Q: What does DD-PBE0 on HSE06 geometries give for the complex formed by carbon replacing oxygen and tin replacing indium in c-indium(III) oxide (charge 0, spin 1/2, on the In site with 6 O at a mean 2.18 Å, about C1 symmetry, nucleus: In with 5 O at 2.12 to 2.29 Å and 1 C at 2.40 Å, 2.4 Å from the atom with the most spin) (remark: the isotropic part lacks core polarization)?
A: The isotropic hyperfine coupling constant a$_{iso}$ for ¹¹⁵In is 432 MHz and the anisotropic ¹¹⁵In hyperfine interaction constant b (A∥ = a + 2b) is 44.1 MHz.

Task: estimate the PBEsol on HSE06 geometries result for the complex formed by indium replacing tin and indium replacing tin in rutile stannic oxide (charge +1, spin 3/2, about C1 symmetry, nucleus: In with 6 O at 2.06 to 2.29 Å, part of the defect, 2.22 Å from the atom with the most spin) (remark: a lower, rearranged state exists; a state with opposed spins is lower; the ground state is unsure; not a gapped ground state in this method; the isotropic part lacks core polarization).
Answer: isotropic hyperfine coupling constant a$_{iso}$ for ¹¹⁵In -45.4 MHz and anisotropic ¹¹⁵In hyperfine interaction constant b (A∥ = a + 2b) -0.63 MHz

Task: estimate the r2SCAN on HSE06 geometries result for the complex formed by indium replacing gallium and a nitrogen monovacancy in GaN (gallium(III) nitride) (charge 0, spin 1/2, about Cs symmetry, nucleus: In with 3 N at 2.15 to 2.20 Å, part of the defect, 2.86 Å from the atom with the most spin) (remark: the isotropic part lacks core polarization).
Answer: isotropic hyperfine coupling constant a$_{iso}$ for ¹¹⁵In 113 MHz and anisotropic ¹¹⁵In hyperfine interaction constant b (A∥ = a + 2b) 39.8 MHz

Task: estimate the HSE06 result for tungsten replacing gallium in InGaZnO$_4$ (IGZO) [P2/m] (Ga and Zn ordered in rows, charge +1, spin 1, about Cs symmetry, nucleus: In with 6 O at 2.15 to 2.26 Å, 3.7 Å from the atom with the most spin) (remark: the isotropic part lacks core polarization).
Answer: isotropic hyperfine coupling constant a$_{iso}$ for ¹¹⁵In 37.0 MHz and anisotropic ¹¹⁵In hyperfine interaction constant b (A∥ = a + 2b) 1.27 MHz

Task: estimate the DD-PBE0 on HSE06 geometries result for the complex formed by silicon replacing indium and a phosphorus monovacancy in InP (indium(III) phosphide) (charge +1, spin 1/2, about Cs symmetry, nucleus: In with 3 P at 2.59 to 2.67 Å and 1 In at 3.22 Å, 4.13 Å from the atom with the most spin, mean of 2 alike) (remark: the isotropic part lacks core polarization).
Answer: isotropic hyperfine coupling constant a$_{iso}$ for ¹¹⁵In 230 MHz and anisotropic ¹¹⁵In hyperfine interaction constant b (A∥ = a + 2b) 6.71 MHz

Q: What does DD-PBE0 on HSE06 geometries give for indium replacing hafnium in ferroelectric orthorhombic hafnia (charge -2, spin 1/2, about C1 symmetry, nucleus: In with 5 O at 2.15 to 2.41 Å, part of the defect and with the most spin) (remark: this charge is never the stable one; the electron may be partly the host's own; the isotropic part lacks core polarization)?
A: The isotropic hyperfine coupling constant a$_{iso}$ for ¹¹⁵In is 12570 MHz and the anisotropic ¹¹⁵In hyperfine interaction constant b (A∥ = a + 2b) is 20.6 MHz.